YSc2Te4 (C2/m) / SevenNet-l3i5 (machine-learned potential) / bulk modulus 41 GPa
CaPtGeSi2 (I4mm), substitutional zinc on the germanium site, substituted fraction x = 1/9 / hybrid DFT (HSE06) / substitution energy 0.5 eV
Y2TaNbO8 (P1), N substituting for O (site 3 of 8), 1 in 24 / DFT (PBEsol) (remark: doubtful: it relaxed to a cell whose proportions differ from the given one's by over 8%) / net spin moment of the cell 1 μB / largest spin moment on one atom 0.570 μB
Ru2RhNi2Al5 (P4mm), (110) surface, 6.3 Å film / hybrid DFT (HSE06) / work function 4.8 eV
D019 Ti3Sn / DFT (r2SCAN) / lattice constant a 5.888 Å / lattice constant c 4.750 Å / density 6.108 g/cm³ / mean distance to the nearest neighbour 2.915 Å / shortest distance between two atoms 2.909 Å; vs expt.: a = 5.93, c = 4.77 Å (DO19), density 6 g/cm³
Ti6Sn2Pt (P-62m) / PET-OMat-S (machine-learned potential) / volume 18 Å³/atom
CrIr3 (P63/mmc) / r2SCAN+rVV10 / volume 14 Å³/atom
Hg3AsS4Br (P63mc), substitutional gold on the mercury site, substituted fraction x = 1/12 / PBEsol+D3(BJ) (remark: doubtful: it includes the strain energy of another functional's geometry) / substitution energy 1.4 eV
GeSc2Te4 (I-4) / PET-MAD-S 1.6 (machine-learned potential) / bulk modulus 19 GPa
Bi4Sb2Se4Te5 (P1), substitutional phosphorus on the antimony site (next to 4 Se and 2 Te), substituted fraction x = 1/4 / rVV10 / substitution energy 0.8 eV
lithium cyanide (LiCN) (Pnma), (110) surface, film 10.1 angstroms in thickness / hybrid DFT (HSE06) / electron affinity 1.4 eV
Co11Pd3Ni2 (Pm) / BEEF-vdW / density of states within about 0.4 eV of the Fermi level 0.992 states/eV per atom / spin polarisation near the Fermi level -70.23 % / largest spin moment on one atom 1.850 μB
MgBeZn2Te4 (P3m1), (11-20) surface, 6.4 Å film / hybrid DFT (HSE06) / electron affinity 3.2 eV
half-Heusler TiPtGe (F-43m), Gd substituting for Ti, 1 in 8 / DFT (r2SCAN) / substitution energy 0.8 eV
LaYGa2Al2 (P-3m1) / r2SCAN+D3(BJ) / density of states within about 0.4 eV of the Fermi level 0.501 states/eV per atom
Hf2IrPd (Cmcm) / PET-OMat-S (machine-learned potential) / volume 19 Å³/atom
LaNi2BiAs (P4/nmm), (100) surface, 6.6 Å film / SevenNet-l3i5 (machine-learned potential) (remark: doubtful: the cells may differ in a second way, such as a distortion that only some of them made, so their differences needn't come from the stated change) / surface energy 0.7 J/m2
Ba2LaRuO6 (R-3), substitutional titanium on the lanthanum site, substituted fraction x = 1/4 / hybrid DFT (HSE06) (remark: not the ground state) / calculated widest gap near the Fermi level 1.584 eV / calculated gap between filled and empty levels 0.000 eV / net spin moment of the cell 11 μB / largest spin moment on one atom 2.199 μB
MgBi2O6 (P42/mnm), substitutional scandium on the bismuth site, substituted fraction x = 1/8 / DFT (PBEsol) (remark: doubtful: the moment doesn't fit the electron count, so bands are partly filled on this k-mesh) / net spin moment of the cell 0.889 μB / largest spin moment on one atom 0.234 μB
Mg4Pt2Ag (R-3m), substitutional cadmium on the silver site, substituted fraction x = 1/4 / r2SCAN+rVV10 / substitution energy 0.0 eV
CaNi4Sb2 (P42/mnm) / DFT (r2SCAN) / lattice constant a 7.625 Å / lattice constant c 3.923 Å / density 7.549 g/cm³ / mean distance to the nearest neighbour 2.584 Å / shortest distance between two atoms 2.501 Å
ordered Ga0.8Al0.2As0.2Sb0.8 (Cm) / hybrid DFT (HSE06) / calculated band gap 0.9 eV
RhZnSb (F-43m), neutral rhodium monovacancy, supercell size: 24 atoms / DFT (PBEsol) / density of states within about 0.4 eV of the Fermi level 0.550 states/eV per atom
K3NbSe2Te2 (Fmm2), (110) surface, 8.1 Å film / optPBE-vdW / ionization energy 5.4 eV
AuAg2In (I-4m2), substitutional cadmium on the indium site, substituted fraction x = 1/8 / DFT (r2SCAN) (remark: doubtful: the k-mesh, or the interpolation on it, may be too coarse) / lattice constant a 4.199 Å / lattice constant c 8.300 Å
Zr2Pd9Cu (P4/mmm) / DFT (r2SCAN) / lattice constant a 3.966 Å / lattice constant c 11.78 Å
ordered Hf0.25Ti0.75Se2 (P1) / hybrid DFT (HSE06) / calculated band gap 0.8 eV
HfTi3VN5 (Cm), neutral titanium monovacancy (site 2 of 3), supercell size: 30 atoms / hybrid DFT (HSE06) (remark: doubtful: the cells may be in different spin or electronic states, so their differences needn't come from the stated change) / density of states within about 0.4 eV of the Fermi level 0.115 states/eV per atom / net spin moment of the cell 4.002 μB
ZrSeTe (P21/m) / r2SCAN+D3(BJ) / volume 29 Å³/atom
MgTaN2(101) (I41/amd), film 11.5 angstroms in thickness / rev-vdW-DF2 (remark: doubtful: it includes the strain energy of another functional's geometry) / surface energy 2.7 J/m2
MnFe2Ni3(101) (P4/mmm), film 9.5 angstroms in thickness / DFT (r2SCAN) / density of states within about 0.2 eV of the Fermi level 0.586 states/eV per atom / spin polarisation near the Fermi level -41.46 % / largest spin moment on one atom 3.805 μB
NbInS2, (11-20) film, ~8 Å thick, outermost Nb replaced by Ta / vdW-DF3-opt1 (remark: doubtful) / density of states within about 0.2 eV of the Fermi level 0.584 states/eV per atom